Computed values

Task: estimate the optB88-vdW//r2SCAN+rVV10 result for the reaction HfCp2Cl2 → Hf(C5H5)2Cl* + Cl* (HfCp2Cl2 = dichlorobis(cyclopentadienyl)hafnium) on a-TiO2 with an OH site density of 4.1 sites/nm² (1.46 nm² cell) (remark: not checked against measurements; one patch of a glass that a learned potential made).
Answer: reaction energy to the adsorbed products relative to the separated reactants (annealed surface) -1.56 eV

Q: What does PBE0-D3(BJ)//ωB97X-D3(BJ) give for the gas-phase electron-impact dissociative ionization e + H2SO4 → SO2(OH)⁺ + OH + 2e (parent molecule: sulfuric acid) (remark: not checked against measurements)?
A: The thermochemical threshold at 0 K is 13.38 eV.

Q: What does r²SCAN give for a Ga atom (neighbours O at 1.81, 1.83 and 1.83 Å; H at 1.64 Å; nearest metal Zn at 2.68 Å; 1.64 Å from the defect) at an O vacancy holding one H (charge +1; as H on metal; the missing O was bonded to 2 Ga and 1 Zn; nearest metals Ga at 1.8 Å, Ga at 1.9 Å, Zn at 2.6 Å, Zn at 3.0 Å and Zn at 3.2 Å) in amorphous InGaZnO4 of low density (5.24 g/cm³) (remark: not checked against measurements; a learned potential made the glass; without the cell's charged background, about 0.2 eV higher per unit of positive charge; with the core hole its sign may differ)?
A: The initial-state Ga 1s core-level shift (CLS) from the mean Ga binding energy in the defect-free film is 0.40 eV and the defect-induced initial-state shift in the Ga 1s binding energy of the same atom is 0.73 eV.

Q: What does optB88-vdW//r2SCAN+rVV10 give for the reaction AlCl3 → AlCl2* + Cl* at a full inhibitor layer of (dimethylamino)trimethylsilane (bound by SiMe3(NMe2) → SiC5H14N* + ½ H2; 1.9 per nm²) on Ru(0001) (clean surface) (1.57 nm² cell) (remark: not checked against measurements; the inhibitors move aside, over an unknown barrier; the top may be a constrained point on the way into the layer)?
A: The ΔE_TS (vs. separated reactants) is 0.02 eV and the change in transition-state energy on inhibition, inhibited minus uninhibited, most favourable site on each surface is 2.22 eV.